Simulation summary

- hcp Hf(20-21) slab (P6_3/mmc): r²SCAN surface energy 2.05 J/m2
- Sc2O3 (R-3c): PBE0 theoretical minimum direct band gap 6.96 eV, volumetric mass density 3.94 g cm⁻³, energy above the lowest-energy combination of other phases 40 meV atom⁻¹ [experimental value: Sc2O3 (Ia-3): band gap 6.0 eV (approximate); Sc2O3 (cubic, Ia-3): density 3.864 g/cm³ (298 K)]
- Cr3K2Te6 (C2/m): r2SCAN+rVV10 plasma energy (minimum over polarisation directions) 0.22 eV, intermediate-to-maximum principal plasma frequency ratio 1, solar absorptance of a flat surface 69 %, luminous transmittance in daylight (10 nm film) 50 %, negative of the ratio of the real to the imaginary part of the permittivity at 633 nm 0.00, optical reflectivity at a wavelength of 633 nm 31 %
- GaCd2AgSe4 (Cm): r2SCAN+rVV10 shear modulus of elasticity 14 GPa, tensile modulus 39 GPa
- MgCu2-type Pt2Ba: r²SCAN shear modulus of elasticity 41 GPa, tensile modulus 110 GPa
- Th2SbN2 (I4/mmm): r²SCAN volumetric mass density 8.94 g cm⁻³, energy above the lowest-energy combination of other phases -28 meV atom⁻¹, atomisation energy per atom 6.55 eV atom⁻¹, DOS(E_F) 0.18 per eV per atom [experimental value: density 9.17 g/cm³ ((Na0.25Bi0.75)2O2Cl type, X-ray density)]
- IrCu3 (R-3m): r²SCAN formation energy per atom 0.05 eV atom⁻¹
- V3K2O8 fresnoite(001) slab: r²SCAN (remark: may be polar) surface energy 0.41 J/m2